DFT results

With r²SCAN-D4//ωB97X-D3(BJ), we obtain for the gas-phase ligand exchange InCl3 + SiH(CH3)3 → InHCl2 + SiCl(CH3)3 (remark: not checked against measurements) an activation enthalpy at 298 K (from separated reactants, singlet path) of 39.7 kJ/mol.
Calculations on vapor-phase HBr addition to WOCl4 producing W(OH)BrCl4 with r²SCAN-D4//ωB97X-D3(BJ) (remark: not checked against measurements) yield an activation enthalpy at 298 K (from separated reactants, singlet path) of 67.0 kJ/mol.
With PW6B95-D3(BJ)//ωB97X-D3(BJ) (ωB97X-V for some structures), we obtain for the metathesis reaction WH(O)Cl3 + AlH3 → WH2(O)Cl2 + AlH2Cl in the gas phase (remark: not checked against measurements) an activation enthalpy at 298 K (from separated reactants, singlet path) of -13.7 kJ/mol.
Calculations on the gas-phase abstraction MoBr4 + SiCl3 → MoBr3 + SiBrCl3 with PBE0-D3(BJ)//ωB97X-D3(BJ) (remark: the same calculation in ωB97M-V missed its lab check on activation energies) yield an activation enthalpy at 298 K (from separated reactants, quartet path) of -24.0 kJ/mol.
Calculations on the metathesis reaction BBr2CH2CH3 + Zn(C2H5)2 → BBr(CH2CH3)2 + Zn(C2H5)Br in the gas phase with ωB97M-V//ωB97X-D3(BJ) (remark: not checked against measurements) yield an activation enthalpy at 298 K (from separated reactants, singlet path) of -1.6 kJ/mol.
Calculations on the vapor-phase protonolysis of Ti(CH3CH(CH3)O)4 with HCOOH, yielding Ti(CH3CH(CH3)O)3(HCOO) + CH3CH(CH3)OH with PW6B95-D3(BJ)//ωB97X-D3(BJ) (remark: the same calculation in ωB97M-V missed its lab check on activation energies; the saddle lies below the separated products) yield an activation enthalpy at 298 K (from separated reactants, singlet path) of -61.5 kJ/mol.
With PBE0-D3(BJ)//ωB97X-D3(BJ) (ωB97X-V for some structures), we obtain for the metathesis reaction WHCl4 + SiH4 → WH2Cl3 + SiH3Cl in the gas phase (remark: not checked against measurements; strong spin-orbit coupling is left out) an activation enthalpy at 298 K (from separated reactants, doublet path) of 32.5 kJ/mol.
With PBE0-D3(BJ)//ωB97X-D3(BJ), we obtain for the gas-phase protolysis Ti(N(CH3)2)3Cp + N2H4 → Ti(N(CH3)2)3(NH2NH) + CpH (remark: the same calculation in ωB97M-V missed its lab check on activation energies; part of the path wasn't followed, so the barrier may be higher) an activation enthalpy at 298 K (from separated reactants, singlet path) of 62.9 kJ/mol.
With PW6B95-D3(BJ)//ωB97X-D3(BJ), we obtain for the gas-phase abstraction Ir(acac)3 + OH → Ir(CH3C(O)CHC(CH2)O)(acac)2 + H2O (acac: acetylacetonate) (remark: the same calculation in ωB97M-V missed its lab check on activation energies) an activation enthalpy at 298 K (from separated reactants, doublet path) of -17.7 kJ/mol.
Calculations on the gas-phase insertion Sn(CH3)4 + SiHCl → Sn(SiHClCH3)(CH3)3 with PW6B95-D3(BJ)//ωB97X-D3(BJ) (remark: the same calculation in ωB97M-V missed its lab check on activation energies) yield an activation enthalpy at 298 K (from separated reactants, singlet path) of 5.2 kJ/mol.
With r²SCAN-D4//ωB97X-D3(BJ), we obtain for the gas-phase reaction MoOF4 + (CH3)2NNH2 → MoO(CH3N(CH3)NH)F3 + HF (remark: the same calculation in ωB97M-V missed its lab check on activation energies; the saddle lies below the separated products) an activation enthalpy at 298 K (from separated reactants, singlet path) of -37.5 kJ/mol.
With ωB97M-V//ωB97X-D3(BJ), we obtain for the gas-phase ligand exchange TaH3I2 + SiH4 → TaH4I + SiH3I (remark: not checked against measurements; the saddle lies below the separated products) an activation enthalpy at 298 K (from separated reactants, singlet path) of 53.7 kJ/mol.
With PBE0-D3(BJ)//ωB97X-D3(BJ), we obtain for the protonolysis reaction Si(CH3)2(OCH3)2(g) + CH3OH(g) → Si(CH3)(OCH3)3(g) + CH4(g) (remark: the same calculation in ωB97M-V missed its lab check on activation energies) an activation enthalpy at 298 K (from separated reactants, singlet path) of 156.9 kJ/mol.
With PW6B95-D3(BJ)//ωB97X-D3(BJ), we obtain for the gas-phase reaction Hf(CH3O)(MeCp)2(CH3) + HOSiH2OSiH2OH → Hf(OSiH2OSiH2OH)(MeCp)2(CH3) + CH3OH (path: proton relay through the neighboring OH; second reactant: a molecular model of a pair of neighbouring silanols; surface modeled: silica) (remark: not checked against measurements; the direct proton transfer may be lower) an activation enthalpy at 298 K (from separated reactants, singlet path) of -11.4 kJ/mol.
Calculations on the insertion W(CH3)6(g) + SiF2(g) → W(SiF2CH3)(CH3)5(g) with PBE0-D3(BJ)//ωB97X-D3(BJ) (ωB97X-V for some structures) (remark: the same calculation in ωB97M-V missed its lab check on activation energies) yield an activation enthalpy at 298 K (from separated reactants, singlet path) of -6.4 kJ/mol.
Calculations on the gas-phase silylation Ti(CH3)2Cp2 + SiH4 → Ti(SiH3)(CH3)2Cp + CpH with PW6B95-D3(BJ)//ωB97X-D3(BJ) (remark: not checked against measurements; part of the path wasn't followed, so the barrier may be higher) yield an activation enthalpy at 298 K (from separated reactants, singlet path) of 189.9 kJ/mol.
Calculations on the gas-phase protolysis Ta(OH)Cl4 + H2O → Ta(OH)2Cl3 + HCl with ωB97M-V//ωB97X-D3(BJ) (remark: this method missed its lab check on activation energies) yield an activation enthalpy at 298 K (from separated reactants, singlet path) of -1.4 kJ/mol.
With PBE0-D3(BJ)//ωB97X-D3(BJ), we obtain for the homogeneous gas reaction Ti(CH3)Cl3 + CH3 → Ti(CH3)Cl2 + CH3Cl (abstraction route) (remark: the same calculation in ωB97M-V missed its lab check on activation energies; the saddle lies below the separated products) an activation enthalpy at 298 K (from separated reactants, doublet path) of 46.1 kJ/mol.
With ωB97M-V//ωB97X-D3(BJ), we obtain for the gas-phase insertion SiH(N(CH3)2)3 + GeH2 → CH3N(CH3)Si(GeH3)(N(CH3)2)N(CH3)CH3 (remark: this method missed its lab check on activation energies) an activation enthalpy at 298 K (from separated reactants, singlet path) of -35.1 kJ/mol.
Calculations on the gas-phase oxidative addition of CH4 to Pt(CH3)2(CO)2 to form PtH(CH3)3(CO)2 with ωB97M-V//ωB97X-D3(BJ) (remark: this method missed its lab check on activation energies) yield an activation enthalpy at 298 K (from separated reactants, singlet path) of 230.4 kJ/mol.
With PBE0-D3(BJ)//ωB97X-D3(BJ), we obtain for the gas-phase silylation Ni(acac)2 + SiH2Cl2 → Ni(SiHCl2)(acac) + Hacac (Hacac: acetylacetone (enol), acac: acetylacetonate) (remark: not checked against measurements; the saddle lies below the separated products; a ground state's spin is unsure) an activation enthalpy at 298 K (from separated reactants, singlet path) of 123.6 kJ/mol.
Calculations on the protonolysis reaction TaBr3I2(g) + HI(g) → TaBr2I3(g) + HBr(g) with PW6B95-D3(BJ)//ωB97X-D3(BJ) (remark: the same calculation in ωB97M-V missed its lab check on activation energies) yield an activation enthalpy at 298 K (from separated reactants, singlet path) of 12.4 kJ/mol.
With PBE0-D3(BJ)//ωB97X-D3(BJ), we obtain for the gas-phase protolysis Cu(dmap)2 + CH3OH → Cu(CH3O)(dmap) + Hdmap (Hdmap: 1-dimethylamino-2-propanol, dmap: 1-dimethylamino-2-propoxide) (remark: the same calculation in ωB97M-V missed its lab check on activation energies; the saddle lies below the separated products) an activation enthalpy at 298 K (from separated reactants, doublet path) of -8.1 kJ/mol.
With PBE0-D3(BJ)//ωB97X-D3(BJ), we obtain for the gas-phase oxidative addition Ru(Me-amd)2(CO) + CH3CH2I → Ru(Me-amd)2(C2H5)I(CO) (Me-amd: N,N'-dimethylacetamidinate) (remark: the same calculation in ωB97M-V missed its lab check on activation energies; backside and radical paths weren't searched) an activation enthalpy at 298 K (from separated reactants, singlet path) of 51.8 kJ/mol.
With PW6B95-D3(BJ)//ωB97X-D3(BJ), we obtain for the gas-phase reaction between Ni(acac)2 and SiH2I2 that forms Ni(acac)I and SiH2IOC(CH3)(CHC(CH3)(O)) (acac: acetylacetonate) (remark: not checked against measurements; the saddle lies below the separated products; a ground state's spin is unsure) an activation enthalpy at 298 K (from separated reactants, triplet path) of -1.9 kJ/mol.
With PW6B95-D3(BJ)//ωB97X-D3(BJ), we obtain for the gas-phase oxidative addition of SiH2Cl2 to Pt(CH3)2(CO)2 to form PtH(SiHCl2)(CH3)2(CO)2 (remark: the same calculation in ωB97M-V missed its lab check on activation energies) an activation enthalpy at 298 K (from separated reactants, singlet path) of 77.9 kJ/mol.
With ωB97M-V//ωB97X-D3(BJ), we obtain for the gas-phase silylation Co(Me-amd)2 + SiH4 → Co(Me-amd)(SiH3) + HMe-amd (HMe-amd: N,N'-dimethylacetamidine, Me-amd: N,N'-dimethylacetamidinate) (remark: not checked against measurements; the saddle lies below the separated products) an activation enthalpy at 298 K (from separated reactants, quartet path) of 91.5 kJ/mol.
Calculations on the gas-phase protolysis RuF5 + (CH3)3CNH2 → Ru((CH3)3CNH)F4 + HF with r²SCAN-D4//ωB97X-D3(BJ) (remark: the same calculation in ωB97M-V missed its lab check on activation energies) yield an activation enthalpy at 298 K (from separated reactants, quartet path) of -102.8 kJ/mol.
With PBE0-D3(BJ)//ωB97X-D3(BJ), we obtain for the metathesis reaction HfH(CH3O)3 + AlH3 → HfH2(CH3O)2 + AlH2(CH3O) in the gas phase (remark: not checked against measurements; the saddle lies below the separated products) an activation enthalpy at 298 K (from separated reactants, singlet path) of -58.1 kJ/mol.
Calculations on the gas-phase oxidative addition RhCl3 + Cl2 → RhCl5 with PBE0-D3(BJ)//ωB97X-D3(BJ) (remark: the same calculation in ωB97M-V missed its lab check on activation energies; a ground state's spin is unsure; part of the path wasn't followed, so the barrier may be higher) yield an activation enthalpy at 298 K (from separated reactants, triplet path) of 4.6 kJ/mol.
Calculations on the gas-phase ligand exchange Ti(N(CH3)2)3Cp + Si2H6 → TiH(N(CH3)2)2Cp + CH3N(CH3)SiH2SiH3 with PW6B95-D3(BJ)//ωB97X-D3(BJ) (remark: not checked against measurements) yield an activation enthalpy at 298 K (from separated reactants, singlet path) of 38.8 kJ/mol.
Calculations on the gas-phase oxidative addition Ir(EtCp)(CO) + HCl → IrH(EtCp)Cl(CO) with ωB97M-V//ωB97X-D3(BJ) (remark: this method missed its lab check on activation energies; strong spin-orbit coupling is left out) yield an activation enthalpy at 298 K (from separated reactants, triplet path) of 14.2 kJ/mol.